First-principles data

Task: estimate the PBEsol result for intermetallic Pt₂Cu [I4/mmm, tetragonal].
Answer: V/N 13.8 Å³ per atom

Q: What does PBEsol give for the (0001) surface of PuCl3 [P63/m] (6.2 Å film) (remark: doubtful)?
A: The work function Φ is 5.15 eV.

Task: estimate the r²SCAN result for the (001) facet of ZrMoGe (zirconium molybdenum germanide) [Pnma, orthorhombic] (12.4-Å-thick slab).
Answer: mean NN distance 2.643 Å, geometric slab thickness excluding atomic radii 10.82 Å and min. internuclear distance 2.560 Å

Q: What does r²SCAN+D3(BJ)-ATM give for the Zr_Lu defect (site 2 of 3) in lutetium(III) telluride (Lu₂Te₃) [R3̄, rhombohedral] (1-in-12 replacement)?
A: The net spin magnetisation per cell is 1 Bohr magnetons and the largest local spin magnetic moment μ_spin is 0.531 Bohr magnetons.

Task: estimate the PBEsol result for the neutral V_Ge defect (site 7 of 9) in Ge₉Si₂C [P3m1, trigonal] (periodic cell with 48 atoms).
Answer: electronic density of states near the Fermi level (within about 0.4 eV) 0.140 states/eV per atom

Task: estimate the v2-sregTM result for the (112̄0) facet of intermetallic LaAu₂ZnAl₂ [P3̄m1, trigonal] (8.8-Å-thick slab).
Answer: calculated E_gap 0.00 eV

Q: What does rSCAN give for LaYGa₂O₆ (lanthanum yttrium gallium oxide) [R32, rhombohedral] (remark: doubtful)?
A: The hole effective mass (harmonic mean over directions) is 1.697 m₀.

Q: What does optB86b-vdW give for the (110) facet of intermetallic Mg₈Bi [I4/mmm, tetragonal] (13.7-Å-thick slab)?
A: The work function Φ is 3.86 eV.

Task: estimate the r²SCAN result for Pb substituting for Ga in Cu2Ga2SeTe3 [C2] (1 in 8).
Answer: length of lattice vector a 13.34 Å, b-axis lattice constant 5.969 Å, c-axis lattice parameter 5.968 Å, doped-site bond distance d_avg, averaged over the 4 nearest neighbours 2.922 Å and relative change in mean atomic volume 2.674 %

Task: estimate the r²SCAN result for the (110) facet of YRhSb (yttrium rhodium antimonide) [F4̄3m, cubic] (6.9-Å-thick slab).
Answer: surface formation energy 1.14 J m⁻²

Task: estimate the r²SCAN+SOC result for the (110) facet of intermetallic MoCu₄ [I4/mmm, tetragonal] (3.6-Å-thick slab).
Answer: electronic density of states near the Fermi level (within about 0.2 eV) 0.343 states/eV per atom

Task: estimate the MS0 result for the Hf_Zr defect (8-fold site) in Zr₅Ge₃N [P6₃/mcm, hexagonal] (3.33% Hf doping).
Answer: electronic density of states near the Fermi level (within about 0.4 eV) 0.424 states/eV per atom